With r2SCAN+rVV10, we obtain for Mg4ZrAg5 (P4/mmm) (-1% biaxial strain in the (110) plane) a computed band gap of 0.00 eV.

With LDA, we obtain for MgIn2CdCl6 (R3) an effective mass of electrons of 0.59 m_0.

Calculations on Rh2MnIn (P4/mmm) with r²SCAN yield a D_calc of 10.18 g/cm³, an avg. NN distance r_NN of 2.689 Å, a lattice parameter a of 3.134 Å, a c-axis lattice parameter of 6.237 Å and a mean bond length between the Rh site and its 13 nearest neighbours of 2.861 Å.

Calculations on Ta3Cr5 (Cmmm) (+3% strain applied along the [010] axis) with revTPSS yield a near-Fermi-level density of states (DOS, window half-width ≈ 0.2 eV) of 0.697 states/eV per atom.